Calculated properties

Cu9Co4Ru [P-6m2], rhodium dopant on a cobalt site (site 1 of 2), doped with 25% rhodium by DFT-PBEsol → mean density of states in a window of roughly ±0.4 eV centred on EF 0.862 states/eV per atom, spin polarization around the Fermi energy -35.30 %, total spin moment ms of the cell 4.845 μ_B, max. atomic spin moment ms 1.657 μ_B
ordered Ta0.375Nb0.625Co [Cm] by DFT (LDA) → mean density of states in a window of roughly ±0.4 eV centred on EF 0.810 states/eV per atom
PtHfSe2Te2 [P-3m1], bismuth dopant on a tellurium site, 1 of 8 replaced by vdW-DF-cx → mean density of states in a window of roughly ±0.4 eV centred on EF 0.272 states/eV per atom
InPd9Mg2 [P4/mmm], neutral antisite indium on the palladium sublattice (site 4 of 4), 24-atom supercell by DFT (LDA) → mean density of states in a window of roughly ±0.4 eV centred on EF 0.700 states/eV per atom